Calculations on the reaction Mo(NMe2)4 → Mo(NMe2)3* + NMe2* (Mo(NMe2)4 = tetrakis(dimethylamido)molybdenum) at a full inhibitor layer of butanethiol (bound by BuSH → C4H9S* + ½ H2; 6.1 per nm²), less one molecule per cell, on bare tungsten(110) (surface cell area 1.48 nm²) with optB88-vdW//r2SCAN+rVV10 (remark: not checked against measurements; from a constrained structure, not a true saddle; its electronic state is in doubt; the reference layer relaxed to a lower form) yield an energy of the transition state with respect to the separated reactants of 6.12 eV, an activation barrier from the adsorbed state of 6.92 eV and a transition-state destabilization by the inhibitor (positive if raised), inhibited minus uninhibited surface at their respective best sites of 10.29 eV.
Calculations on the reaction O-H* + MoO2(acac)2 → O-MoO2(acac)* + Hacac (MoO2(acac)2 = bis(acetylacetonato)dioxomolybdenum) at a full inhibitor layer of (dimethylamino)trimethylsilane (bound by SiMe3(NMe2) + H* → SiC3H9* + C2H7N; 2.7 per nm²), less one molecule per cell, on amorphous Al2O3 with 7.2 OH/nm² (surface cell area 1.11 nm²) with rev-vdW-DF2//r2SCAN+rVV10 (remark: not checked against measurements; one patch of a glass that a learned potential made; the slab has a lower form) yield an energy of the transition state with respect to the separated reactants of -0.40 eV, a reaction energy before product desorption, relative to the separated reactants of -1.48 eV and a reaction energy including product desorption, relative to the separated reactants of -0.74 eV.
With rev-vdW-DF2//r2SCAN+rVV10, we obtain for the reaction Cu-[C4H11Si]* + HfCl4 → Cu-HfCl3* + [C4H11Si]Cl at a full inhibitor layer of butylsilane (bound by SiH3(nBu) → SiC4H11* + ½ H2; 6.1 per nm²) on bare copper(111) (surface cell area 1.48 nm²) (remark: not checked against measurements; a surface atom is drawn up, over an unknown barrier; from a constrained structure, not a true saddle) an energy of the transition state with respect to the separated reactants of 6.53 eV and an activation barrier from the adsorbed state of 6.83 eV.
Calculations on the reaction HfCl4 → HfCl3* + Cl* at a full inhibitor layer of butanoic acid (bound by nPrCOOH + OH* → C4H7O2* + H2O; 5.0 per nm²) on amorphous HfO2 with 6.7 OH per nm² (1.19 nm² cell) with r2SCAN+rVV10 (remark: not checked against measurements; one patch of a glass that a learned potential made; the inhibitors move aside, over an unknown barrier; the top may be a constrained point on the way into the layer; the top of the way in, as none of the reaction's own was located) yield an energy of the transition state with respect to the separated reactants of 0.64 eV and a transition-state destabilization by the inhibitor (positive if raised), inhibited minus uninhibited surface at their respective best sites of 2.91 eV.
With r2SCAN+rVV10, we obtain for the reaction [CH3O]* + Mo(CO)6 → [CH3O]Mo(CO)5* + CO at a full inhibitor layer of trimethoxy(propyl)silane (bound by Si(nPr)(OMe)3 → SiC5H13O2* + CH3O*; 1.7 per nm²) on clean (100)-oriented TiN surface (surface cell area 1.78 nm²) (remark: not checked against measurements; an unconfirmed saddle) an energy of the transition state with respect to the separated reactants of 0.39 eV and an activation barrier from the adsorbed state of 1.03 eV.
Calculations on the reaction [C6H5O3P]H* + Ru(EtCp)2 → [C6H5O3P]Ru(EtCp)* + EtCpH (Ru(EtCp)2 = bis(ethylcyclopentadienyl)ruthenium) at a full inhibitor layer of phenylphosphonic acid (bound by PhPO3H2 → PC6H6O3* + ½ H2; 1.9 per nm²) on bare Ru(0001) (1.57 nm² cell) with optB88-vdW//r2SCAN+rVV10 (remark: not checked against measurements; from a constrained structure, not a true saddle) yield an energy of the transition state with respect to the separated reactants of -0.09 eV and an activation barrier from the adsorbed state of 1.16 eV.
Calculations on the reaction [C8H17O3P]H* + Hf(NMe2)4 → [C8H17O3P]Hf(NMe2)3* + HNMe2 (Hf(NMe2)4 = tetrakis(dimethylamido)hafnium) at a full inhibitor layer of octylphosphonic acid (bound by OctPO3H2 + OH* → PC8H18O3* + H2O; 4.1 per nm²) on amorphous SiO2 with 4.1 OH/nm² (surface cell area 1.45 nm²) with ωB97M-V//r2SCAN+rVV10 (remark: not checked against measurements; one patch of a glass that a learned potential made; the slab has a lower form) yield an energy of the transition state with respect to the separated reactants of 0.54 eV and an activation barrier from the adsorbed state of 1.50 eV.
Calculations on the reaction MoCl5 → MoCl4* + Cl* at a full inhibitor layer of 3-hexyne (bound by hexyne + H* → C6H11*; 2.7 per nm²), less one molecule per cell, on amorphous MoO3 with 4.1 OH/nm² (model of the native oxide on Mo) (surface cell area 1.46 nm²) with HSE06-D3(BJ)//r2SCAN+rVV10 (remark: not checked against measurements; its electronic state is in doubt; one patch of a glass that a learned potential made; the top may be a constrained point on the way into the layer) yield an energy of the transition state with respect to the separated reactants of -0.64 eV and a transition-state destabilization by the inhibitor (positive if raised), inhibited minus uninhibited surface at their respective best sites of -0.21 eV.
Calculations on the reaction [C5H14NSi]* + Ta(NtBu)(NMe2)3 → NMe2* + [C5H14NSi]Ta(NtBu)(NMe2)2* (Ta(NtBu)(NMe2)3 = (tert-butylimido)tris(dimethylamido)tantalum) at a full inhibitor layer of (dimethylamino)trimethylsilane (bound by SiMe3(NMe2) → SiC5H14N* + ½ H2; 2.0 per nm²) on bare Mo(110) (1.54 nm² cell) with optB88-vdW//r2SCAN+rVV10 (remark: not checked against measurements; an unconfirmed saddle) yield an energy of the transition state with respect to the separated reactants of 1.43 eV and an activation barrier from the adsorbed state of 2.37 eV.
Calculations on the reaction O-H* + MoCl5 → O-MoCl4* + HCl at a full inhibitor layer of trimethoxy(propyl)silane (bound by Si(nPr)(OMe)3 + H* → SiC5H13O2* + CH4O; 1.6 per nm²), less one molecule per cell, on amorphous Ta2O5 with 4.7 OH/nm² (surface cell area 1.27 nm²) with rev-vdW-DF2//r2SCAN+rVV10 (remark: not checked against measurements; one patch of a glass that a learned potential made; the slab has a lower form) yield an energy of the transition state with respect to the separated reactants of -0.76 eV, an activation barrier from the adsorbed state of 0.46 eV, a transition-state destabilization by the inhibitor (positive if raised), inhibited minus uninhibited surface at their respective best sites of 1.18 eV, a reaction energy before product desorption, relative to the separated reactants of -1.33 eV and a reaction energy including product desorption, relative to the separated reactants of -1.09 eV.
Calculations on the reaction O-[C3H9Si]* + MoO2Cl2 → O-MoO2Cl* + [C3H9Si]Cl at a full inhibitor layer of (dimethylamino)trimethylsilane (bound by SiMe3(NMe2) + H* → SiC3H9* + C2H7N; 2.3 per nm²) on rutile SnO2(110) terminated by 4.7 terminal and 4.7 bridging OH groups per nm² (surface cell area 1.29 nm²) with optB88-vdW//r2SCAN+rVV10 (remark: not checked against measurements; an unconfirmed saddle; sensitive to the slab's thickness) yield an energy of the transition state with respect to the separated reactants of 1.92 eV and an activation barrier from the adsorbed state of 2.32 eV.